Crystal  Symmetry  System  Functional  Remark  Result
Si2CGe  P3m1, #156  P on the Ge site (site 2 of 3), 1/9 substitution  DFT-LDA  doubtful: it includes the strain energy of another functional's geometry  substitution energy E_sub -1.1 eV
Ti4HgPbC2  P-6m2  neutral Hg-on-Pb antisite, 32-atom cell, from the pure elements  DFT (PBEsol)  -  E_f -0.4 eV
ThAl3  P63/mmc  neutral Al vacancy, 24-atom cell  r2SCAN meta-GGA  -  density of states within about 0.4 eV of the Fermi energy 0.419 states/eV per atom
PtNiGeSi  P2_1, #4  (100) surface, film 9.7 angstroms in thickness  AM05  doubtful: it includes the strain energy of another functional's geometry  γ_surf 1.0 J/m^2
VW3Ge2Si6  C2/m, #12  -  PET-OMAD-S (machine-learned potential)  -  volume per atom 14 Å³ per atom
Rb2SnClI5  I4mm, #107  -  DFT (PBE)  -  formation energy -1.1 eV atom⁻¹
K2NiF4-type potassium tetrafluoromanganate(II)  -  neutral H interstitial, 28-site supercell  DFT (PBEsol)  -  calculated largest eigenvalue gap in the neighborhood of the Fermi level 0.521 eV; calculated energy of the lowest unoccupied state relative to the highest occupied state 0.266 eV
Mg2Zn2STe3  Cm, #8  -  DFT (PBEsol)  -  cell parameter a 14.33 angstrom; lattice parameter b 4.261 angstrom; c lattice constant 7.423 angstrom; theoretical density 4.431 g/cm³; mean nearest-neighbor separation 2.529 angstrom; cell angle beta (conventional cell) 100.6 degrees
In3PAsSb  -  (100) film, about 9 Å thick ({100} on the underlying tetragonal axes), with Bi for the outermost As  DFT (PBE)  -  IP 4.2 eV
BeFeNiSi  -  film with its surfaces parallel to the (110) planes, ≈8 Å thick, Be → Zn substitution at the outermost Be sites  DFT (PBE)  -  E_vac − E_F 4.4 eV
CuZnS2  Pmc21  (010) surface, 19.5 Å film  PW91  doubtful: it includes the strain energy of another functional's geometry  γ_surf 0.4 J/m^2
TiS (titanium monosulfide)  P-6m2, #187  (11-20) surface, film 9.7 angstroms in thickness  r2SCAN meta-GGA  -  density of states within about 0.2 eV of the Fermi energy 0.583 states/eV per atom
Mg2SnGeO6  R3, #146  -  MACE-MPA-0 (machine-learned potential)  -  formation energy -2.2 eV atom⁻¹
MoRu  Pm-3m, #221  -  RPBE  -  density of states within about 0.4 eV of the Fermi energy 1.773 states/eV per atom; spin polarization around the Fermi energy 13.63 %; largest local spin magnetic moment μ_spin 0.409 μB; ΔE_mix vs. Im-3m Mo and Im-3m Ru 29.18 meV per atom
HgZnS2  P3m1, #156  (11-20) surface, film 3.9 angstroms in thickness  DFT (PBEsol)  -  mean nearest-neighbor separation 2.297 angstrom; height difference between the highest and lowest nuclei in the film 2.563 angstrom; shortest interatomic contact 2.244 angstrom
NbVSn2O8  Immm, #71  -  r2SCAN meta-GGA  -  theoretical density 6.040 g/cm³; mean nearest-neighbor separation 1.995 angstrom; cell parameter a 6.243 angstrom; lattice parameter b 6.669 angstrom; c lattice constant 6.725 angstrom; average distance from Sn to its 6 nearest neighbors 2.063 angstrom